Computed values

A Zn interstitial defect (Zn_i) in 4H-SiC [P6_3mc] (4H, q = +2, n_def = 1×10²⁰ cm⁻³, without phonon-carrier scattering, isotropic average) was studied in PBEsol (partly with r2SCAN force constants) + T-matrix and Boltzmann transport (remark: the same calculation in r2SCAN missed its lab check on dopants that give free carriers; the defect's scattering is probably a little low), where its κ_lat at 300 K with defect-induced IFC changes alone (defect mass set to zero) equals 271 W/m·K.

Within PBEsol (partly with r2SCAN force constants) + T-matrix and Boltzmann transport, interstitial Li in wurtzite AlN [P63mc] (charge +1, no free-carrier scattering, 1e20 defects/cm³, averaged over directions) (remark: the same calculation in r2SCAN missed its lab check on dopants that give free carriers; the defect's scattering is probably a little low) is found to have a phonon thermal conductivity at 300 K with mean free paths limited to 20 nm by boundary scattering of 29.4 W/m·K, a phonon thermal conductivity at 300 K with mean free paths limited to 100 nm by boundary scattering of 68.0 W/m·K and a phonon thermal conductivity at 300 K with mean free paths limited to 1000 nm by boundary scattering of 137 W/m·K.

Si on C's site in C [Fd-3m] (neutral) was studied in r2SCAN + T-matrix and Boltzmann transport (remark: this method missed its lab check), where its κ_L at 300 K with 1 × 10¹⁷ defects/cm³ equals 2330 W/m·K, its lattice component of the thermal conductivity at 300 K with 1 × 10¹⁸ defects per cm³ equals 2240 W/m·K, its phonon contribution to the thermal conductivity at 300 K with 1 × 10¹⁹ defects per cm³ equals 1760 W/m·K, its phononic thermal conductivity at 300 K with 1 × 10²⁰ defects per cubic centimeter equals 925 W/m·K and its κ_ph (T = 300 K, n_def = 1 × 10²¹ cm⁻³) equals 390 W/m·K.

A Zn-on-Ga substitution (Zn_Ga) in corundum-type Ga2O3 (-1 charge state, 1 × 10²⁰ defects per cm³, excluding scattering by free carriers, isotropic average) was studied in HSE06 (partly with r2SCAN force constants) + T-matrix and Boltzmann transport (remark: the same calculation in r2SCAN missed its lab check on dopants that give free carriers; the defect's scattering is probably a little low), where its lattice thermal conductivity κ_L at 300 K including only the force-constant perturbation of the defect equals 14.3 W/m·K.